Calculated properties

Calculations on the (01-15) surface of InF3 (R-3c) with DFT (r2SCAN) yield a surface energy of 0.6 J/m2.
Calculations on the (02-21) facet of hexagonal elpasolite AlNaCs2F6 (#166) with DFT (r2SCAN) (remark: perhaps lowered by a distortion) yield a surface energy of 0.4 J/m2.
Calculations on the (01-12) facet of rhombohedral Sn2Ag3Li3 (#160) with DFT (r2SCAN) yield a surface energy of 0.7 J/m2.
Calculations on the (100) surface of rock-salt HfC (Fm-3m) with r2SCAN+rVV10 yield a surface energy of 2.1 J/m2. Experimentally, HfC (phase not stated) has a mean surface energy of 2.13 J/m² (1723 K, multiphase equilibrium).
With DFT (r2SCAN), we obtain for the (21-31) facet of hexagonal Mn6Si2B (#189) a surface energy of 2.1 J/m2.
With DFT (r2SCAN), we obtain for the (120) surface of CaFe4B4 (P42/n) a surface energy of 2.1 J/m2.
With r2SCAN+U+rVV10, we obtain for the (1 1 0) facet of II-Nb2Ni4O9 a surface energy of 1.5 J/m2.
Calculations on the (1 1 0) facet of rutile SnO2 (#136) with DFT (r2SCAN) yield a surface energy of 1.4 J/m2.